DFT results

1. dehydroxylated pyrophyllite (Al2Si4O11): PBE ρ 2.32 g/cm^3, E_compound − E_competing phases 28 meV/atom, E_coh per atom 6.32 eV atom⁻¹